Relaxed structures from a DFT study of RuF5 adsorbed on Ru(0001) precovered with 11.8 H per nm²

They can include metastable forms and reference structures, such as a clean host or a free molecule. Learned potentials proposed many of the starting structures, and made any amorphous part.

A slab (F5H12Ru65), relaxed in rev-vdW-DF2 with the first 32 atoms held:
82
Lattice="10.8425 0 0 -5.4212 9.3898 0 0 0 22.5" pbc="T T F"
Ru 0 1.565 6
Ru 2.711 1.565 6
Ru 5.421 1.565 6
Ru 8.132 1.565 6
Ru -1.355 3.912 6
Ru 1.355 3.912 6
Ru 4.066 3.912 6
Ru 6.777 3.912 6
Ru -2.711 6.26 6
Ru 0 6.26 6
Ru 2.711 6.26 6
Ru 5.421 6.26 6
Ru -4.066 8.607 6
Ru -1.355 8.607 6
Ru 1.355 8.607 6
Ru 4.066 8.607 6
Ru 1.355 0.783 8.138
Ru 4.066 0.783 8.138
Ru 6.777 0.783 8.138
Ru 9.487 0.783 8.138
Ru 0 3.13 8.138
Ru 2.711 3.13 8.138
Ru 5.421 3.13 8.138
Ru 8.132 3.13 8.138
Ru -1.355 5.477 8.138
Ru 1.355 5.477 8.138
Ru 4.066 5.477 8.138
Ru 6.777 5.477 8.138
Ru -2.711 7.825 8.138
Ru 0 7.825 8.138
Ru 2.711 7.825 8.138
Ru 5.421 7.825 8.138
Ru 0.005 1.565 10.244
Ru 2.721 1.564 10.245
Ru -4.056 8.605 10.237
Ru 5.428 1.565 10.292
Ru 8.14 1.551 10.253
Ru -1.343 3.914 10.252
Ru 1.358 3.915 10.25
Ru 4.077 3.907 10.265
Ru 6.783 3.911 10.269
Ru -2.703 6.251 10.278
Ru -0.001 6.262 10.295
Ru 2.712 6.258 10.253
Ru 5.43 6.252 10.26
Ru -1.355 8.601 10.264
Ru 1.35 8.621 10.292
Ru 4.071 8.604 10.265
Ru 8.192 3.104 12.287
Ru 4.031 5.503 12.317
Ru -2.72 7.833 12.34
Ru 5.428 7.813 12.328
Ru 1.355 0.747 12.358
Ru 4.069 0.8 12.392
Ru 6.79 0.821 12.421
Ru 9.491 0.796 12.362
Ru -0.012 3.124 12.355
Ru 2.732 3.13 12.367
Ru 5.382 3.136 12.38
Ru -1.377 5.455 12.417
Ru 1.367 5.477 12.379
Ru 6.769 5.558 12.368
Ru -0.007 7.841 12.391
Ru 2.715 7.828 12.378
H 5.381 0.028 13.434
H -1.267 2.309 13.436
H 1.343 2.361 13.362
H 0.134 4.651 13.402
H 2.737 4.658 13.426
H 1.344 7.044 13.425
H 4.101 7.034 13.412
H -1.375 7.073 13.394
H 2.8 9.32 13.413
H -5.395 9.383 13.4
H -2.733 9.37 13.41
H 3.646 2.089 13.526
F 7.169 1.817 14.447
Ru 7.033 3.873 14.385
F -1.934 4.735 14.429
F 6.608 5.826 14.442
F 5.136 3.359 14.5
F 7.25 3.798 16.252

A slab (F5H12Ru65), relaxed in rev-vdW-DF2 with the first 32 atoms held:
82
Lattice="10.8425 0 0 -5.4212 9.3898 0 0 0 22.5" pbc="T T F"
Ru 0 1.565 6
Ru 2.711 1.565 6
Ru 5.421 1.565 6
Ru 8.132 1.565 6
Ru -1.355 3.912 6
Ru 1.355 3.912 6
Ru 4.066 3.912 6
Ru 6.777 3.912 6
Ru -2.711 6.26 6
Ru 0 6.26 6
Ru 2.711 6.26 6
Ru 5.421 6.26 6
Ru -4.066 8.607 6
Ru -1.355 8.607 6
Ru 1.355 8.607 6
Ru 4.066 8.607 6
Ru 1.355 0.783 8.138
Ru 4.066 0.783 8.138
Ru 6.777 0.783 8.138
Ru 9.487 0.783 8.138
Ru 0 3.13 8.138
Ru 2.711 3.13 8.138
Ru 5.421 3.13 8.138
Ru 8.132 3.13 8.138
Ru -1.355 5.477 8.138
Ru 1.355 5.477 8.138
Ru 4.066 5.477 8.138
Ru 6.777 5.477 8.138
Ru -2.711 7.825 8.138
Ru 0 7.825 8.138
Ru 2.711 7.825 8.138
Ru 5.421 7.825 8.138
Ru -1.357 3.909 10.243
Ru 6.772 3.909 10.242
Ru -2.715 6.258 10.246
Ru -0.002 6.257 10.235
Ru 2.712 6.262 10.243
Ru -0.002 1.57 10.251
Ru 2.708 1.552 10.258
Ru 5.429 1.561 10.293
Ru 8.142 1.552 10.292
Ru 1.356 3.914 10.261
Ru 4.076 3.912 10.259
Ru 5.424 6.269 10.27
Ru -4.073 8.6 10.28
Ru -1.35 8.603 10.261
Ru 1.366 8.611 10.276
Ru 4.059 8.609 10.305
Ru 1.383 0.79 12.335
Ru 4.071 5.434 12.321
Ru 1.36 5.471 12.319
Ru -0.012 7.81 12.329
Ru 4.054 0.768 12.38
Ru 6.814 0.757 12.412
Ru 9.504 0.844 12.382
Ru -0.008 3.128 12.364
Ru 2.71 3.124 12.368
Ru 5.423 3.137 12.379
Ru 8.152 3.125 12.372
Ru -1.325 5.492 12.357
Ru 6.761 5.496 12.37
Ru -2.747 7.826 12.385
Ru 2.609 7.751 12.369
Ru 5.421 7.802 12.391
H 4.085 2.333 13.418
H 1.346 2.386 13.409
H 6.784 2.481 13.402
H 0.007 4.72 13.396
H 2.714 4.684 13.397
H 8.114 4.684 13.367
H 5.434 4.755 13.433
H -1.336 7.03 13.403
H -2.757 9.34 13.445
H -0.089 9.344 13.383
H -1.405 2.734 13.507
H -3.707 6.833 13.515
F 2.397 7.197 14.403
Ru 3.675 8.746 14.438
F 7.402 0.48 14.483
F 10.294 0.925 14.478
F 5.316 7.634 14.523
F 3.528 8.787 16.311
